In3Se2 (space group No. 43), (100) surface, 9.1 Å slab | r2SCAN (remark: doubtful: it includes the strain energy of another functional's geometry) | surface energy per unit area 0.25 J/m^2